| crystal | space group | theory | remark | calculated VBM–CBM gap [eV] |
|---|---|---|---|---|
| PbHgS2 (lead mercury sulfide) | R-3m, rhombohedral | AM05 | doubtful: so small a gap may close between the k-points | 0.0 |